DFT results

DFT (r2SCAN) gives Pt(i) in CaF2 (calcium fluoride) [Fm-3m] (remark: the guest may have taken a host atom's site) a d_min(Pt–F), q = +4 of 1.92 Å and a d_min(Pt–F), q = +3 of 1.97 Å.